First-principles data

Task: estimate the r²SCAN result for AgScS2 [P3121] (no spin).
Answer: density ρ 4.54 g/cc